DFT results

Calculations on cubic Tl4CdCl6 [Im-3m] with HSEsol yield a magnetic moment per atom of 0.00 μ_B/atom. With r2SCAN, we obtain for LaGd4N5 [R-3m] a magnetic moment per atom of 2.80 μ_B/atom. With r2SCAN, we obtain for tetragonal Cu4TiS4 [I-42m] (NM calculation) a bulk modulus B of 84 GPa. Calculations on orthorhombic LiPbBr3 [Pnma] with r2SCAN+rVV10 yield a formation energy per atom of -1.30 eV/atom. With r2SCAN, we obtain for monoclinic Na7Bi3O10 [C2] a calculated direct band gap of 1.67 eV. With r2SCAN+U, we obtain for K2Ti4F13 [I4mm] a magnetic moment per atom of 0.00 μ_B/atom. Calculations on orthorhombic LiFeCrO4 [Pmn2_1] with r2SCAN+U yield a magnetic moment per atom of 0.00 μ_B/atom. Calculations on tetragonal KTl2NbTe4 [I-42m] with r2SCAN+rVV10 yield a rigidity modulus of 7 GPa and an elastic modulus (E) of 18 GPa. Calculations on V3Os3Be2 [R32] with r2SCAN yield a calculated band gap E_g of 0.00 eV. With r2SCAN, we obtain for B2 CoAl [Pm-3m] a rigidity modulus of 136 GPa and an elastic modulus (E) of 326 GPa. As measured, it has a Young's modulus of 294 GPa (B2). Calculations on triclinic AlSi2O5(OH) [P1] with r2SCAN+D4 yield a volume per atom of 12.0 Å³ per atom. With r2SCAN, we obtain for tetragonal Li2MnSiS4 [I-4] a magnetic moment per atom of 0.00 μ_B/atom.